{"compound": "VLiNaKS4", "space_group": "I-4, No. 82", "method": "WC", "volume [Å^3/atom]": 24}
{"compound": "Y3MgN", "space_group": "Pm-3m, No. 221", "system": "ε_biax = -1.5% in the (001) plane", "method": "DFT (PBEsol)", "wavenumber of the lowest-lying optical phonon at the Brillouin zone centre (negative if imaginary) [cm^-1]": 118.6}
{"compound": "Nb2CuSb3", "space_group": "P-4m2, No. 115", "system": "-1.5% [001] uniaxial strain", "method": "r2SCAN meta-GGA", "electronic density of states near the Fermi level (within about 0.2 eV) [states/eV per atom]": 0.520, "strain energy E_s [meV per atom]": 2.526, "uniaxial stress σ (positive in tension) [GPa]": -2.897}
{"compound": "In2Al2PSb2As", "space_group": "Pmm2", "method": "r2SCAN meta-GGA", "remark": "doubtful", "average electron effective mass [m₀]": 0.15}